First-principles data

We ran GGA-PBE on Sc_{La} (site 2 of 2) in monoclinic Al11La3 (C2/m, no. 12) (1 in 6) and found that its D(E) averaged from about 0.4 eV below to about 0.4 eV above E_F is 0.349 states/eV per atom.
We ran GGA-PBE on Ni_{Cu} in C15 Cu2Mg (1 in 16) and found that its D(E) averaged from about 0.4 eV below to about 0.4 eV above E_F is 0.393 states/eV per atom.
When rhombohedral Si7CGe6 (R3m, no. 160) is calculated with LDA, the D(E) averaged from about 0.4 eV below to about 0.4 eV above E_F is 0.075 states/eV per atom.
When P_{N} (next to 2 Hf and 4 Zr) in orthorhombic Zr3HfN4 (Cmmm, no. 65) (25% P) is calculated with WC, the D(E) averaged from about 0.4 eV below to about 0.4 eV above E_F is 0.326 states/eV per atom.
We ran revTPSS on rhombohedral Co6Ir (R-3, no. 148) and found that its D(E) averaged from about 0.4 eV below to about 0.4 eV above E_F is 1.205 states/eV per atom, its degree of spin polarisation around E_F is -44.05 % and its largest atomic spin magnetic moment is 1.677 μB.
When Ge_{Ga} (site 1 of 2) in TiAl3-type Ga3Ta (1 in 27) is calculated with GGA-PBEsol, the D(E) averaged from about 0.4 eV below to about 0.4 eV above E_F is 0.291 states/eV per atom.
When neutral V_{Nb} in a sheet of Nb2PdS6 (27-atom cell) is calculated with GGA-PBEsol (remark: doubtful: the average over energy may be far from the value at the Fermi level itself, and can even change the other way), the D(E) averaged from about 0.4 eV below to about 0.4 eV above E_F is 0.187 states/eV per atom.
When trigonal Au2Li (P-3m1, no. 164) (under +1.2% of biaxial strain in the (0001) plane ({111} on the underlying cubic axes)) is calculated with r2SCAN+SOC (remark: doubtful), the D(E) averaged from about 0.4 eV below to about 0.4 eV above E_F is 0.224 states/eV per atom.
We ran TPSS on Sb substituting for P in filled skutterudite LaOs4P12 (Im-3) (1 in 24) (remark: doubtful) and found that its D(E) averaged from about 0.4 eV below to about 0.4 eV above E_F is 0.223 states/eV per atom.
We ran GGA-PBE on P_{Ge} in trigonal Sn2Si5Ge (P3m1, no. 156) (1 in 4) and found that its D(E) averaged from about 0.4 eV below to about 0.4 eV above E_F is 0.134 states/eV per atom.
When Cd substituting for Ga in Au2InGa2 (P63/mmc) (8.33% Cd) is calculated with GGA-PBEsol, the D(E) averaged from about 0.4 eV below to about 0.4 eV above E_F is 0.324 states/eV per atom.
We ran LDA on P_{Se} in 1T-tantalum(IV) selenide (under -2.25% of biaxial strain in the (0001) plane, 25% P) and found that its D(E) averaged from about 0.4 eV below to about 0.4 eV above E_F is 0.419 states/eV per atom.
When Bi_{W} (site 3 of 3) in orthorhombic W3NbSe8 (Pmm2, no. 25) (1 in 6) is calculated with LDA, the D(E) averaged from about 0.4 eV below to about 0.4 eV above E_F is 0.448 states/eV per atom.
We ran GGA-PBE on a neutral O interstitial in Zr3Cu2Zn (Fd-3m) (24-atom cell) and found that its D(E) averaged from about 0.4 eV below to about 0.4 eV above E_F is 0.934 states/eV per atom.
We ran WC on neutral V_{Sb} (next to 3 Cd and 1 Sn) in trigonal SnCdSb2 (P3m1, no. 156) (36-atom cell) and found that its D(E) averaged from about 0.4 eV below to about 0.4 eV above E_F is 0.244 states/eV per atom.
We ran GGA-PBEsol on B_{Ni} (next to 8 Fe and 4 Pt) in tetragonal Ni2PtCoFe4 (P4/mmm, no. 123) (1 in 8) and found that its D(E) averaged from about 0.4 eV below to about 0.4 eV above E_F is 0.909 states/eV per atom, its degree of spin polarisation around E_F is -18.75 %, its total spin magnetic moment of the cell is 51.67 μB and its largest atomic spin magnetic moment is 2.592 μB.
We ran GGA-PBE on neutral V_{W} in trigonal Nb2W (P-3m1, no. 164) (under +1% of biaxial strain in the (0001) plane ({111} on the underlying cubic axes), 27-atom cell) and found that its D(E) averaged from about 0.4 eV below to about 0.4 eV above E_F is 1.012 states/eV per atom.
When rhombohedral Al5Mo (R-3c, no. 167) is calculated with GGA-PBE, the D(E) averaged from about 0.4 eV below to about 0.4 eV above E_F is 0.257 states/eV per atom.
When rhombohedral Co7Mn (R-3m, no. 166) is calculated with GGA-PBE, the D(E) averaged from about 0.4 eV below to about 0.4 eV above E_F is 1.338 states/eV per atom, the degree of spin polarisation around E_F is -56.37 % and the largest atomic spin magnetic moment is 2.738 μB.
When Au_{Co} in tetragonal CoFeMn (I4mm, no. 107) (11.1% Au) is calculated with GGA-PBEsol (remark: doubtful), the D(E) averaged from about 0.4 eV below to about 0.4 eV above E_F is 1.394 states/eV per atom, the degree of spin polarisation around E_F is -14.07 %, the total spin magnetic moment of the cell is 8.363 μB and the largest atomic spin magnetic moment is 1.704 μB.
When trigonal Si4Ge3C (P3m1, no. 156) is calculated with GGA-PBE, the D(E) averaged from about 0.4 eV below to about 0.4 eV above E_F is 0.122 states/eV per atom.
We ran GGA-PBE on hexagonal Zr2HfN3 (P-6m2, no. 187) and found that its D(E) averaged from about 0.4 eV below to about 0.4 eV above E_F is 0.255 states/eV per atom.
When In2GaAs2Sb (P3m1) is calculated with GGA-PBEsol, the D(E) averaged from about 0.4 eV below to about 0.4 eV above E_F is 0.078 states/eV per atom.
When monoclinic Pt2GeSi (Pm, no. 6) is calculated with TPSS, the D(E) averaged from about 0.4 eV below to about 0.4 eV above E_F is 0.270 states/eV per atom.